Calculated properties

Within PET-OMat-S (machine-learned potential), CoVZrSi2 in I-4m2, No. 119 is found to have a formation energy of -0.57 eV/atom.

In2ScAlN4 in Cm was studied in PET-OMat-S+D3(BJ) (machine-learned potential), where its formation energy equals -0.79 eV/atom.

ordered AlP0.6Sb0.4 in C2, No. 5 was studied in DFT-PBE, where its formation energy equals -0.40 eV/atom.

Within WC, Ni2WFe7 in Amm2, No. 38 (remark: doubtful: it includes the strain energy of another functional's geometry) is found to have a formation energy of 0.03 eV/atom.